Computed values

At the r2SCAN+rVV10 level, ferroelectric orthorhombic HfO2 (100) grown on cubic HfN (100) (remark: this method missed its lab check) shows a static relative permittivity of the film normal to the interface of 18.6.
At the DFT-r2SCAN level, Lu3Si5 on Si(111), with segregated O shows an interfacial energy γ of -1.41 J m⁻².
According to r2SCAN with HSE06 band edges, an ErS/3C-SiC (001) Schottky junction (remark: this method failed its lab check; 4f levels left out) has an electron barrier height of 0.59 eV and a hole barrier height of 1.63 eV.
At the r2SCAN+rVV10 level, monoclinic Li3TaO4 (001) grown on trigonal BaMg2Bi2 (0001) shows a work of separation of 0.87 J m⁻², a shortest interatomic distance across the interface of 2.02 Å and an interface dipole potential of -0.75 eV.
According to r2SCAN with HSE06 band edges, a CuAl2/3C-SiC (001) Schottky junction (remark: this method failed its lab check) has an electron barrier height of 0.16 eV and a hole barrier height of 2.06 eV.
At the r2SCAN+rVV10 with HSE06 band edges level, a rhombohedral GeSb2Te4 (0001)/orthorhombic Ag2BaSnSe4 (010) junction shows a barrier height for holes going from the film to the substrate of 0.37 eV.
At the r2SCAN+rVV10 with HSE06 band edges level, I41/amd CaCrO4(101) on R3m InGaZnO4(11-20) shows a barrier height for holes going from the film to the substrate of -1.08 eV and a barrier height for electrons going from the substrate to the film of -0.51 eV.
At the r2SCAN+rVV10 with HSE06 band edges level, Fm-3m BaSe(100) on F-43m InSb(100) shows a barrier height for holes going from the film to the substrate of -1.71 eV and a barrier height for electrons going from the substrate to the film of 0.87 eV.
At the r2SCAN+rVV10 with HSE06 band edges level, L12 NbRh3 (100)/skutterudite IrAs3 (100) (remark: this method failed a lab check: a barrier's change between two metals on one substrate) shows an electron barrier height of 1.02 eV and a hole barrier height of -0.29 eV.
According to r2SCAN+rVV10, Fm-3m ZrN(100) on I4/mmm CaO2(001) has a shortest interatomic distance across the interface of 1.96 Å and an interface dipole potential of -3.56 eV.
At the DFT-r2SCAN level, a WC/AlGaN2 (0001) Schottky junction shows an interfacial energy γ of 3.02 J m⁻².
At the r2SCAN+rVV10 level, Fm-3m K2PdCl6(111) on Fd-3m C(111) shows a shortest interatomic distance across the interface of 1.79 Å.